{"compound": "pristine surface of amorphous InGaZnO4", "system": "C atom (in C2H5; bonded to 2 H and C, and to Ga of the surface) of reacted GaEt3 (split into C4H10Ga (on O) and C2H5 (on Ga)), surface coverage 0.86 nm⁻²", "method": "HSE06 ΔSCF on r²SCAN+rVV10 geometries", "remark": "not checked against measurements; one small patch, and a learned potential made the glass; other products may be lower", "core-level C 1s binding-energy shift (relative to C bonded to 2 H, C and Ga in gaseous GaEt3) [eV]": -0.05}
{"compound": "beta-Si3N4", "space_group": "P63/m", "system": "Ir_Si defect, M_tot = 1 μ_B at q = 0, M_tot = 2 μ_B at q = -1", "method": "DD-r²SCAN", "remark": "the spin is unsure", "mass-weighted atomic displacement between the relaxed 0 and -1 charge states [amu^½ Å]": 1.63, "ΔR_max between charge states 0 and -1 [Å]": 0.14}
{"compound": "H-covered (000-1) surface of GaN", "system": "reaction H* → H(g) (desorption of a radical) at a surface N atom, 0.75 ML H coverage, 1.05 nm² surface cell", "method": "r²SCAN+rVV10", "remark": "not checked against measurements", "energy cost of desorption [eV]": 4.72}
{"compound": "otherwise passivated Si(001)-(2×1):H surface", "system": "reaction Si2Cl6(g) → Si2Cl5* + Cl* (dissociative adsorption) at the two atoms of one dimer (bare Si and bare Si), periodic cell with a 2.36 nm² cross section", "method": "transition-state theory on HSE06-D3(BJ)//r²SCAN+rVV10 with a ωB97M-V cluster correction", "remark": "r2SCAN+rVV10 missed its lab check on barriers", "log_10 r for barrier crossing from the gas phase (r in s⁻¹ per unoccupied site, p = 1 Torr, T = 400 °C)": 2.1, "log_10 r for barrier crossing from the gas phase (r in s⁻¹ per unoccupied site, p = 1 Torr, T = 600 °C)": 1.6, "log_10 r for barrier crossing from the gas phase (r in s⁻¹ per unoccupied site, p = 1 Torr, T = 800 °C)": 1.4, "log_10 r for barrier crossing from the gas phase (r in s⁻¹ per unoccupied site, p = 1 Torr, T = 1000 °C)": 1.2, "log10(k/s⁻¹) from the adsorbed state at 400 °C": 9.9, "log10(k/s⁻¹) from the adsorbed state at 600 °C": 10.4}
{"compound": "NiAl", "space_group": "Pm-3m", "system": "Ta on Al's site", "method": "LAK + defect scattering theory", "remark": "not checked against measurements", "residual resistivity increase per at.% of defects, dilute limit [μΩ cm per at.%]": 8.24}
{"compound": "isolated neutral Rh–Ba atom pair", "system": "state: lowest found, energy reference: free atoms", "method": "scalar-relativistic r²SCAN", "remark": "not checked against measurements", "interaction energy at a separation of 0.8 Å [eV]": 678.0, "interaction energy at a separation of 0.9 Å [eV]": 427.4, "interaction energy at a separation of 1 Å [eV]": 265.5, "interaction energy at a separation of 1.1 Å [eV]": 163.6, "interaction energy at a separation of 1.2 Å [eV]": 100.2, "interaction energy at a separation of 1.3 Å [eV]": 60.80}
{"compound": "amorphous mixed oxide of indium, gallium and zinc in the atomic proportions 2:2:1", "system": "In atom (with a share of the trapped electrons; neighbours O at 2.20, 2.21, 2.24 and 2.25 Å; nearest metal In at 2.85 Å; 3.6 Å from the defect) at interstitial H (charge -1; as a hydroxyl; nearest metals Ga at 2.4 Å, In at 2.6 Å, In at 2.6 Å, In at 2.6 Å and In at 2.9 Å)", "method": "r2SCAN", "remark": "such values missed their lab check, which had only other elements; a learned potential made the glass; it may ionize in a larger cell; metals trap two of the electrons, and in HSE06 such forms are almost never as stable as charge +1", "¹¹⁵In quadrupolar coupling constant C_Q [MHz]": -255, "electric-field-gradient (EFG) asymmetry η": 0.66}
{"compound": "P21/c HfO2 co-doped with 3.12% Al on the cation sublattice and 1.56% F on the anion sublattice", "system": "fully relaxed Hf31AlO63F supercell, one special quasi-random structure", "method": "HSE06", "remark": "not checked against measurements", "pseudocubic short-axis length [Å]": 5.121, "second-longest pseudocubic lattice parameter [Å]": 5.156, "longest cell edge in the pseudocubic setting [Å]": 5.310}